Computed values

Within r²SCAN shifted to the HSE06 gap, LaCuSnS3 [P21/m] is found to have a computed offset of the absorption onset above the band gap of 0.45 eV, an optical absorption edge at 10 μm⁻¹ (direct transitions only) of 2.56 eV, a 589 nm absorption coefficient due to k-conserving transitions of 2.6 per μm and a η_max of an ideal 0.5 μm thick solar cell (direct transitions only) of 18.2 %.